Computed values

We ran DFT (LDA) on Ag1 Nb2 [#129] and found that its electronic DOS in a window of about ±0.4 eV centered on the Fermi energy is 0.871 states/eV per atom.